Calculated properties

Q: What does r2SCAN+rVV10 give for amorphous Ta71Ti29 oxide (remark: a learned potential made the glass; this method failed its lab check; its conductivities tend to be low)?
A: The Allen–Feldman thermal conductivity κ_AF at 300 K is 0.730 W m-1 K-1 and the thermal diffusivity (300 K) is 0.318 mm²/s.

Task: estimate the r2SCAN+rVV10 result for amorphous (SiO₂)₀.₇₁₇(ZnO)₀.₁₉₆(Al₂O₃)₀.₀₈₇ (remark: a learned potential made the glass; this method failed its lab check; its conductivities tend to be low).
Answer: vibrational thermal conductivity at 100 K in the Allen–Feldman model 0.436 W m-1 K-1, vibrational thermal conductivity at 150 K in the Allen–Feldman model 0.604 W m-1 K-1, vibrational thermal conductivity at 200 K in the Allen–Feldman model 0.722 W m-1 K-1, vibrational thermal conductivity at 250 K in the Allen–Feldman model 0.807 W m-1 K-1, vibrational thermal conductivity at 400 K in the Allen–Feldman model 0.959 W m-1 K-1 and vibrational thermal conductivity at 500 K in the Allen–Feldman model 1.01 W m-1 K-1